1. AgScSnZn (space group #47): DFT (r2SCAN) width of hyperbolic range 0.00 eV, mean interband ε2 from 800 to 2500 nm 25
2. InGeTaO6 (space group P-31c): r²SCAN shifted to the HSE06 gap onset of direct absorption at 1 per μm 5.15 eV, theoretical onset above band gap 0.39 eV, onset of direct absorption at 10 per μm 5.55 eV, direct absorption at 589 nm 0.00 per μm, efficiency of an ideal solar cell 0.5 μm thick by direct absorption 0.0 %
3. LaMgPdSi2 (space group I-4m2): DFT (r2SCAN) colour CIELAB (L*) 73, colour CIELAB (a*) -1, colour CIELAB (b*) 0.00, colour CIELAB (C*) 1
4. Cs2Cu2Te3 (space group #2): r²SCAN+rVV10 distance to the next valence band 0.14 eV
5. IrMg3Pd2 (space group #65): DFT (r2SCAN) states at the Fermi level per eV per atom of its element (Ir 5d) 0.27, states at the Fermi level per eV per atom of its element (Pd 4d) 0.095
6. AuCrRh2 (space group #123): DFT (r2SCAN) net moment 0.0 μB per atom
7. AsHf4P2Sb (space group #187): DFT (r2SCAN) permittivity at 633 nm (ε1) 3.3, permittivity at 633 nm (ε2) 15
8. MnRuRhGe (space group F-43m): DFT (r2SCAN) shear modulus 104 GPa, Young's modulus 268 GPa, Poisson ratio 0.30, density 10.2 g/cm³, hydrostatic bulk modulus 220 GPa, universal anisotropy index 0.08
9. NSbSc4Sn (space group #63), 119Sn Mössbauer effect: DFT (r2SCAN) isomer shift against CaSnO3 or SnO2 (Sn) 1.74 mm/s, quadrupole splitting (Sn) 0.23 mm/s, field gradient Vzz (Sn) -2.79 ×10²¹ V/m², field gradient's asymmetry (Sn) 0.04
10. Ba2InIrN (space group #123): r²SCAN+rVV10 volume 27 Å³ per atom
11. Br6InRb3 (space group #14): r²SCAN+rVV10 mean electron mass 0.79 electron masses
12. Bi4LaScY2 (space group #10): r²SCAN+rVV10 states at the Fermi level 0.12 per eV per atom
13. IrNbNi (space group #194): DFT (r2SCAN) unscreened plasma energy of free electrons 2.78 eV, least unscreened plasma energy over polarisations 2.49 eV, lowest plasmon 10.47 eV, sunlight absorbed by an opaque piece 43 %, daylight through a 10 nm film 15 %, width of hyperbolic range 0.00 eV
14. AuGe2Zr (space group #129): DFT (r2SCAN) electrons per atom (filled shells, Ge 4p) 2.8, band centre from the Fermi level (filled shells, Ge 4p) -3.22 eV
15. CoHf2IrSb2 (space group #6): DFT (r2SCAN) energy of formation -0.8 eV per atom
16. PtSi2Ti2 (space group #12): DFT (r2SCAN) mean Bader charge (Ti) 1.37 e, mean Bader charge (Pt) -2.00 e, mean Bader charge (Si) -0.37 e